{"formula": "monoclinic SrCaAl2Si2O8F2", "sg": "C2", "xc": "PBEsol", "effective mass of electrons [mₑ]": 0.45}
{"formula": "chalcopyrite MgGeP2", "xc": "r2SCAN+rVV10", "remark": "doubtful: it includes the strain energy of another functional's geometry", "enthalpy of formation [eV atom⁻¹]": -0.4}
{"formula": "tetragonal ZnSnP2", "sg": "P-4m2", "case": "+2% biaxial (001) strain at constant perpendicular cell length", "experiment": "unstrained ZnSnP2 (chalcopyrite, I-42d): band gap 1.66 eV (at Γ)", "xc": "PBEsol+SOC", "calculated Eg [eV]": 0.3}
{"formula": "rhombohedral LaNiAl4Ge2", "sg": "R-3m", "xc": "r2SCAN+rVV10", "calculated Eg [eV]": 0.0}